Computed values

Crystal  Case  Method  Remark  Result
polar orthorhombic (Pca21) ZrO2  (101) film at -3% biaxial strain, uniform polarization reversal with oxygen crossing the cation planes, through Pbcm  PBEsol  not checked against measurements  barrier height for polarization switching 99.5 meV per formula unit; Ps = ΔP/2 along the c axis 63.4 μC cm⁻²
GaN (wurtzite), Ca content 16.7% and Hf content 16.7% of cation sites  (0001) film, in-plane biaxial strain -2%, a single quasi-random Ga32Ca8Hf8N48 configuration, best (lowest) unconstrained path found for reversing P in 48 f.u.  r2SCAN+rVV10  not checked against measurements  barrier height for polarization switching 73.9 meV per formula unit
wurtzite GaN with Ca on 8.33% of the cation sites and Hf on 8.33% of the cation sites  (0001) film at 0% biaxial strain, one quasi-random Ga40Ca4Hf4N48 cell, uniform polarization reversal through the layered hexagonal structure  HSE06 on r2SCAN+rVV10 geometries  not checked against measurements  barrier height for polarization switching 446.7 meV per formula unit
polar orthorhombic (Pca21) ZrO2 with Be on 3.12% of the cation sites and compensating vacancies on 1.56% of the O sites  (111) film at -2% biaxial strain, one quasi-random Zr31BeO63 cell, lowest unconstrained path found for polarization reversal in 32 formula units  LDA  not checked against measurements; the path passes a structure below both polar states  barrier height for polarization switching 14.5 meV per formula unit
wurtzite Al0.75Sc0.25N with Zr on 6.25% of the cation sites and compensating vacancies on 2.08% of the cation sites  (0001) film at -2% biaxial strain, one quasi-random Al32Sc12Zr3N48 cell, uniform polarization reversal through the layered hexagonal structure  HSE06 on r2SCAN+rVV10 geometries  not checked against measurements  barrier height for polarization switching 317.0 meV per formula unit
AlN (wurtzite), Ca content 8.33% and Hf content 8.33% of cation sites  (0001) film, in-plane biaxial strain -1%, a single quasi-random Al40Ca4Hf4N48 configuration, best (lowest) unconstrained path found for reversing P in 48 f.u.  PBEsol  not checked against measurements  barrier height for polarization switching 72.5 meV per formula unit
polar orthorhombic (Pca21) ZrO2 with Mg on 6.25% of the cation sites and compensating vacancies on 3.12% of the O sites  (111) film at 0% biaxial strain, one quasi-random Zr30Mg2O62 cell, uniform polarization reversal with oxygen crossing the cation planes, through Pbcm  PBEsol  not checked against measurements  barrier height for polarization switching 151.8 meV per formula unit; E_reversed − E_initial (dopants fixed in place) 20.5 meV per formula unit; Ps = ΔP/2 along the c axis 71.7 μC cm⁻²
scandium-doped HfO2 in the polar Pca2_1 phase, Sc on 6.25% of cation sites with compensating V_O on 1.56% of O sites  (111) film, in-plane biaxial strain +3%, a single quasi-random Hf30Sc2O63 configuration, best (lowest) unconstrained path found for reversing P in 32 f.u.  r2SCAN+rVV10  not checked against measurements; the saddle is unconfirmed  barrier height for polarization switching 22.9 meV per formula unit
wurtzite AlN with Li on 8.33% of the cation sites and Ti on 16.7% of the cation sites  stress-free, one quasi-random Al36Ti8Li4N48 cell, uniform polarization reversal through the layered hexagonal structure  HSE06 on r2SCAN+rVV10 geometries  not checked against measurements  barrier height for polarization switching 90.7 meV per formula unit
polar Pca2₁ phase of HfO2 with 6.25 cat.% Sc and 3.12 cat.% Mo  zero stress, single Hf29Sc2MoO64 SQS, homogeneous polarization switching via the tetragonal phase  HSE06 on r2SCAN+rVV10 geometries  not checked against measurements  barrier height for polarization switching 58.6 meV per formula unit
lanthanum-doped ZrO2 in the polar Pca2_1 phase, La on 6.25% of cation sites with compensating V_O on 1.56% of O sites  -2% biaxially strained (001) film, disorder represented by a single Zr30La2O63 SQS, concerted polarization flip via Pbcm as the oxygens pass between cations from one side of their plane to the other  LDA  not checked against measurements  barrier height for polarization switching 121.6 meV per formula unit; E_reversed − E_initial (dopants fixed in place) 4.1 meV per formula unit; Ps = ΔP/2 along the c axis 65.9 μC cm⁻²
polar orthorhombic (Pca21) Hf0.5Zr0.5O2 with Mg on 6.25% of the cation sites and compensating vacancies on 3.12% of the O sites  (001) film at 0% biaxial strain, one quasi-random Hf15Zr15Mg2O62 cell, uniform polarization reversal through the tetragonal structure  LDA  not checked against measurements; the tetragonal structure is distorted  barrier height for polarization switching 32.1 meV per formula unit; E_reversed − E_initial (dopants fixed in place) 6.8 meV per formula unit; Ps = ΔP/2 along the c axis 47.5 μC cm⁻²
polar Pca2₁ phase of HfO2 with 6.25 cat.% Y and 6.25 cat.% Ta  (001) film, in-plane biaxial strain 0%, a single quasi-random Hf28Y2Ta2O64 configuration, best (lowest) unconstrained path found for reversing P in 32 f.u.  HSE06 on r2SCAN+rVV10 geometries  not checked against measurements  barrier height for polarization switching 40.9 meV per formula unit
polar Pca2₁ phase of ZrO2 with 6.25 cat.% Sc and 3.12 cat.% Mo  all stresses relaxed to zero, one SQS model Zr29Sc2MoO64, homogeneous (not domain-wall) switching with polar and spacer layers swapped  r2SCAN  not checked against measurements; another path to the same state is lower  barrier height for polarization switching 64.2 meV per formula unit
gadolinium-doped HfO2 in the polar Pca2_1 phase, Gd on 6.25% of cation sites with compensating V_O on 1.56% of O sites  (111) thin film, in-plane biaxial strain +1%, one Hf30Gd2O63 quasirandom supercell, homogeneous ferroelectric switching with the path passing through the tetragonal polymorph  LDA  not checked against measurements  barrier height for polarization switching 59.1 meV per formula unit; E_reversed − E_initial (dopants fixed in place) 18.9 meV per formula unit; Ps = ΔP/2 along the c axis 49.5 μC cm⁻²
o-ZrO2 (Pca2₁, polar) with 1.56% of O sites vacant and uncompensated  (001) film, -2% biaxial strain, Zr32O63 supercell, uniform switching with polar and spacer layers exchanging roles  PBEsol  not checked against measurements  barrier height for polarization switching 41.4 meV per formula unit; E_reversed − E_initial (dopants fixed in place) 5.0 meV per formula unit; Ps = ΔP/2 along the c axis 61.5 μC cm⁻²
polar Pca2₁ phase of Hf0.5Zr0.5O2 with 6.25 cat.% Ba and 12.5 cat.% Ta  zero stress, single Hf13Zr13Ta4Ba2O64 SQS, homogeneous polarization switching via the tetragonal phase  PBEsol  not checked against measurements  barrier height for polarization switching 37.3 meV per formula unit; E_reversed − E_initial (dopants fixed in place) -15.4 meV per formula unit; Ps = ΔP/2 along the c axis 53.2 μC cm⁻²
AlN (wurtzite), Li content 12.5% and Ta content 12.5% of cation sites  zero external stress, single Al36Li6Ta6N48 SQS cell, lowest-lying free (unconstrained) switching path found, 48-f.u. cell  r2SCAN+rVV10  not checked against measurements  barrier height for polarization switching 12.0 meV per formula unit
polar Pca2₁ phase of HfO2 with 12.5 cat.% Sc and 6.25 cat.% Mo  all stresses relaxed to zero, one SQS model Hf26Sc4Mo2O64, homogeneous (not domain-wall) switching with polar and spacer layers swapped  r2SCAN  not checked against measurements; another path to the same state is lower  barrier height for polarization switching 33.6 meV per formula unit
lanthanum-doped Hf0.25Zr0.75O2 in the polar Pca2_1 phase, La on 6.25% of cation sites with compensating V_O on 1.56% of O sites  zero stress, single Zr23Hf7La2O63 SQS, homogeneous polarization switching via the tetragonal phase  HSE06 on r2SCAN+rVV10 geometries  not checked against measurements  barrier height for polarization switching 49.2 meV per formula unit
polar orthorhombic (Pca21) Hf0.5Zr0.5O2 with S on 1.56% of the anion sites  zero stress, single Hf16Zr16O63S SQS, homogeneous polarization switching via Pbcm, O ions crossing the cation planes  r2SCAN+rVV10  not checked against measurements  barrier height for polarization switching 131.6 meV per formula unit; E_reversed − E_initial (dopants fixed in place) 0.9 meV per formula unit; Ps = ΔP/2 along the c axis 64.2 μC cm⁻²
polar Pca2₁ phase of ZrO2 with 3.12 cat.% Y and 3.12 cat.% V  zero stress, single Zr30YVO64 SQS, homogeneous polarization switching via Pbcm, O ions crossing the cation planes  r2SCAN  not checked against measurements  barrier height for polarization switching 140.1 meV per formula unit; E_reversed − E_initial (dopants fixed in place) -0.5 meV per formula unit; Ps = ΔP/2 along the c axis 73.0 μC cm⁻²
polar orthorhombic (Pca21) HfO2 with N on 3.12% of the anion sites and compensating vacancies on 1.56% of the O sites  (111) film at -2% biaxial strain, Hf32O61N2 cell, uniform polarization reversal with oxygen crossing the cation planes, through Pbcm  r2SCAN+rVV10  not checked against measurements  barrier height for polarization switching 170.2 meV per formula unit; E_reversed − E_initial (dopants fixed in place) 25.9 meV per formula unit; Ps = ΔP/2 along the c axis 66.5 μC cm⁻²; spontaneous polarization along the film normal 39.7 μC cm⁻²
polar Pca2₁ phase of HfO2 with 12.5 cat.% Al and 6.25 cat.% Mo  all stresses relaxed to zero, one SQS model Hf26Al4Mo2O64, homogeneous (not domain-wall) switching with polar and spacer layers swapped  r2SCAN  not checked against measurements  barrier height for polarization switching 3.6 meV per formula unit; E_reversed − E_initial (dopants fixed in place) -25.8 meV per formula unit; Ps = ΔP/2 along the c axis 30.8 μC cm⁻²
Pca2₁ Hf0.5Zr0.5O2  (101) film, in-plane biaxial strain 0%, a single quasi-random Hf16Zr16O64 configuration, best (lowest) unconstrained path found for reversing P in 32 f.u.  PBEsol  not checked against measurements  barrier height for polarization switching 56.6 meV per formula unit
wurtzite ZnO with Be on 25% of the cation sites  (0001) film at -3% biaxial strain, one quasi-random Zn36Be12O48 cell, lowest unconstrained path found for polarization reversal in 48 formula units  PBEsol  not checked against measurements  barrier height for polarization switching 44.0 meV per formula unit
indium-doped HfO2 in the polar Pca2_1 phase, In on 6.25% of cation sites with compensating V_O on 1.56% of O sites  (111) thin film, in-plane biaxial strain 0%, one Hf30In2O63 quasirandom supercell, homogeneous ferroelectric switching with the path passing through the tetragonal polymorph  r2SCAN+rVV10  not checked against measurements  barrier height for polarization switching 65.6 meV per formula unit; E_reversed − E_initial (dopants fixed in place) -1.7 meV per formula unit; Ps = ΔP/2 along the c axis 50.1 μC cm⁻²; spontaneous polarization along the film normal 29.2 μC cm⁻²
GaN (wurtzite), Ca content 16.7% and Ti content 16.7% of cation sites  (0001) film, in-plane biaxial strain +2%, a single quasi-random Ga32Ca8Ti8N48 configuration, best (lowest) unconstrained path found for reversing P in 48 f.u.  LDA  not checked against measurements  barrier height for polarization switching 72.2 meV per formula unit
polar orthorhombic (Pca21) Hf0.5Zr0.5O2 with La on 6.25% of the cation sites and Cl on 3.12% of the anion sites  stress-free, one quasi-random Hf15Zr15La2O62Cl2 cell, uniform polarization reversal with oxygen crossing the cation planes, through Pbcm  PBEsol  not checked against measurements  barrier height for polarization switching 106.9 meV per formula unit; E_reversed − E_initial (dopants fixed in place) 10.6 meV per formula unit; Ps = ΔP/2 along the c axis 59.6 μC cm⁻²
lanthanum-doped HfO2 in the polar Pca2_1 phase, La on 6.25% of cation sites with compensating V_O on 1.56% of O sites  (001) epitaxial film, biaxial strain of -3%, alloy modelled by one Hf30La2O63 SQS, spatially uniform switching where the spacer layers turn polar and the polar layers turn into spacers  PBEsol  not checked against measurements  barrier height for polarization switching 77.3 meV per formula unit; E_reversed − E_initial (dopants fixed in place) 43.9 meV per formula unit; Ps = ΔP/2 along the c axis 58.9 μC cm⁻²
polar orthorhombic (Pca21) Hf0.5Zr0.5O2 with Mg on 3.12% of the cation sites and W on 3.12% of the cation sites  stress-free, one quasi-random Hf15Zr15MgWO64 cell, uniform polarization reversal with the polar and spacer layers swapping roles  r2SCAN  not checked against measurements; another path to the same state is lower  barrier height for polarization switching 49.0 meV per formula unit
polar orthorhombic (Pca21) HfO2 with Ti on 12.5% of the cation sites  (111) film at 0% biaxial strain, one quasi-random Hf28Ti4O64 cell, uniform polarization reversal with the polar and spacer layers swapping roles  HSE06 on r2SCAN+rVV10 geometries  not checked against measurements; may be too low, as this method's own top may lie elsewhere  barrier height for polarization switching 22.2 meV per formula unit